Calculated properties

Q: What does HSE06 give for Ag1 Cu1 In1 Sc1 [F-43m] (+2% biaxial strain in the (001) plane)?
A: The average DOS within approximately ±0.2 eV of the Fermi level is 0.302 states/eV per atom, the average Fermi velocity is 7.226 10⁵ m/s, the E_strain is 3.232 meV atom⁻¹ and the ⟨σ∥⟩ (tension positive) is 1.452 GPa.

Q: What does PBEsol give for Pd2 Zn1 Zr3 [P4mm]?
A: The average DOS within approximately ±0.2 eV of the Fermi level is 0.817 states/eV per atom, the Hill shear modulus is 43.46 GPa, the modulus of elasticity (Hill average) is 117.9 GPa, the elastic tensor component C11 is 170.8 GPa, the elastic tensor component C12 is 113.4 GPa and the elastic tensor component C13 is 122.9 GPa.

Task: estimate the r²SCAN+D3(BJ) result for Ca2YS3 [P-3m1] (+3% uniaxial strain along [0001], other dimensions held).
Answer: average DOS within approximately ±0.2 eV of the Fermi level 0.217 states/eV per atom, E_strain 7.619 meV atom⁻¹ and stress along the uniaxial loading direction (positive for tension) 3.675 GPa

Q: What does LDA give for In2 Ti1 Y2 [Immm]?
A: The average DOS within approximately ±0.2 eV of the Fermi level is 1.287 states/eV per atom, the spin polarization near the Fermi level is 8.69 % and the maximum spin magnetic moment on a single atom is 0.712 Bohr magnetons.